{"formula": "polar orthorhombic (Pca21) ZrO2 with Er on 18.8% of the cation sites and compensating vacancies on 4.69% of the O sites", "case": "stress-free, one quasi-random Zr26Er6O61 cell", "xc": "r2SCAN+rVV10", "remark": "not checked against measurements; the polar phase is strongly distorted; a more distorted form of the stress-free polar phase is lower", "lattice constant a [Å]": 5.236, "lattice constant b [Å]": 5.123, "lattice constant c [Å]": 5.159}
{"formula": "NaCl-type Al0.67Sc0.33N with La substituting 16.7% of the cations", "case": "fully relaxed, single Al24Sc16La8N48 SQS", "xc": "r2SCAN+rVV10", "remark": "not checked against measurements", "lattice constant a [Å]": 4.511}
{"formula": "rutile (001) TiO2/SnO2 SL", "case": "orthorhombic Amm2, 3:3 cation planes per period, zero-stress geometry, ideal rutile frame with a ≤ b", "xc": "r2SCAN+rVV10", "remark": "not checked against measurements", "lattice constant a [Å]": 4.665, "lattice constant b [Å]": 4.665, "lattice constant c [Å]": 3.090, "volume per formula unit [Å³]": 33.62, "largest deviation of a cell angle from 90° [degrees]": 0.2}
{"formula": "cubic rocksalt (B1) AlN with beryllium and hafnium substituting 4.17% and 4.17% of the cations, respectively", "case": "fully relaxed, single Al44Be2Hf2N48 SQS", "xc": "r2SCAN meta-GGA", "remark": "not checked against measurements", "lattice constant a [Å]": 4.069}
{"formula": "wurtzite GaN co-doped with Ca (16.7% of cation sites) and Hf (16.7% of cation sites)", "case": "(0001) film, -2% biaxial strain, one Ga32Ca8Hf8N48 SQS", "xc": "DFT (PBEsol)", "remark": "not checked against measurements", "lattice constant a [Å]": 3.282, "lattice constant c [Å]": 5.395}
{"formula": "layered hexagonal (held flat) AlN with Mg on 25% of the cation sites and Zr on 25% of the cation sites", "case": "stress-free, one quasi-random Al24Mg12Zr12N48 cell", "xc": "DFT (PBEsol)", "remark": "not checked against measurements", "lattice constant a [Å]": 3.496, "lattice constant c [Å]": 4.344}
{"formula": "anatase TiO2 supercell of 16 formula units with 1 Ti replaced by Be and 2 H added interstitially", "case": "space group P1, fully optimized lattice, most stable atomic arrangement found, axes referred to ideal anatase with a ≤ b", "xc": "DFT (PBEsol)", "remark": "not checked against measurements", "lattice constant a [Å]": 3.763, "lattice constant b [Å]": 3.780, "lattice constant c [Å]": 9.568, "volume per formula unit [Å³]": 34.03, "largest deviation of a cell angle from 90° [degrees]": 0.5}
{"formula": "molybdenum(IV) sulfide (MoS2)", "sg": "P6_3/mmc", "case": "2H", "xc": "optB88-vdW", "lattice constant a [Å]": 3.194, "lattice constant c [Å]": 12.476}
{"formula": "In-doped wurtzite AlN with In on 4.17% of cation sites", "case": "fully relaxed, single Al46In2N48 SQS", "xc": "DFT-LDA", "remark": "not checked against measurements", "lattice constant a [Å]": 3.105, "lattice constant c [Å]": 4.978}
{"formula": "wurtzite AlN co-doped with Mg (8.33% of cation sites) and Si (8.33% of cation sites)", "case": "fully relaxed, single Al40Mg4Si4N48 SQS", "xc": "DFT-LDA", "remark": "not checked against measurements", "lattice constant a [Å]": 3.094, "lattice constant c [Å]": 4.953}
{"formula": "NaCl-type ZnO with Mg substituting 33.3% of the cations", "case": "fully relaxed, single Zn32Mg16O48 SQS", "xc": "r2SCAN+rVV10", "remark": "not checked against measurements", "lattice constant a [Å]": 4.235}
{"formula": "wurtzite AlN with Gd on 16.7% of the cation sites", "case": "(0001) film at +1% biaxial strain, one quasi-random Al40Gd8N48 cell", "xc": "DFT (PBEsol)", "remark": "not checked against measurements", "lattice constant a [Å]": 3.266, "lattice constant c [Å]": 5.060}
{"formula": "zinc blende GaN co-doped with 12.5% Zn and 12.5% Zr on the cation sites", "case": "fully relaxed, single Ga36Zn6Zr6N48 SQS", "xc": "DFT (PBEsol)", "remark": "not checked against measurements", "lattice constant a [Å]": 4.566}
{"formula": "Ba-doped SrTiO3 perovskite (4 Ba replacing Sr per 8 f.u.)", "case": "one quasi-random cell, (001) film at +1% biaxial strain, space group Ama2, pseudocubic axes a ≤ b", "xc": "DFT-LDA", "remark": "not checked against measurements; for one orientation of the dopants", "lattice constant a [Å]": 3.940, "lattice constant b [Å]": 3.940, "lattice constant c [Å]": 3.871, "volume per formula unit [Å³]": 60.10, "mean bond angle at the anions that join octahedra [degrees]": 174.0}
{"formula": "a (001) superlattice of rock-salt MgO and CaO", "case": "1 and 1 cation planes in turn, stress-free, space group P4/mmm, pseudocubic axes a ≤ b", "xc": "DFT (PBEsol)", "remark": "not checked against measurements", "lattice constant a [Å]": 4.542, "lattice constant b [Å]": 4.542, "lattice constant c [Å]": 4.536, "volume per formula unit [Å³]": 23.40}
{"formula": "wurtzite AlN co-doped with Ca (8.33% of cation sites) and Ge (8.33% of cation sites)", "case": "fully relaxed, single Al40Ca4Ge4N48 SQS", "xc": "DFT-LDA", "remark": "not checked against measurements", "lattice constant a [Å]": 3.140, "lattice constant c [Å]": 5.026}